As measured, Na2Te (Fm-3m) has a formation enthalpy of -351.3 kJ/mol (298 K). Within GGA-PBE, antifluorite Na$_{2}$Te (remark: doubtful: it includes the strain energy of another functional's geometry) is found to have a formation energy of -0.93 eV per atom.
Within PW91, Sn$_{5}$Ge$_{3}$Si$_{2}$ (Cm, #8) (remark: doubtful: it includes the strain energy of another functional's geometry) is found to have a formation energy of 0.09 eV per atom.